SiS2, sheet, two layers, parallel, S over S | PBEsol+D3(BJ) | VBM depth below vacuum 6.3 eV
TiNi₂SiGe in P4/mmm, superlattice with 2/2 periodicity | DFT-r2SCAN | density 6.641 g/cm^3 | average nearest-neighbor distance 2.364 angstrom | unit-cell edge length a 3.632 angstrom | lattice parameter c 10.08 angstrom | Si–neighbour distance averaged over the 5 closest atoms 2.236 angstrom | Ge–neighbour distance averaged over the 5 closest atoms 2.325 angstrom
LaRu₂AsSi in I4mm | DFT-r2SCAN | R at 589 nm 45.05 % | index of refraction at 589 nm 3.645 | absorption index k at 589 nm 2.227 | index of refraction at 193 nm 2.034 | absorption index k at 193 nm 1.998
PbSe₂ in Pnnm | r2SCANh | median optical transition energy 4.154 eV
2H-GeC | GFN1-xTB (tight binding) | calculated bandgap 3.0 eV
ScNbN₂ in R3m | DFT-PBEsol | mean atomic volume 11 Å³/atom
TiFeIrAl in F-43m | DFT-r2SCAN | formation energy -0.8 eV per atom
TaCoCu₂ in Pmmn | DFT-r2SCAN | density of states N(E) averaged over approximately EF ± 0.4 eV 0.487 states/eV per atom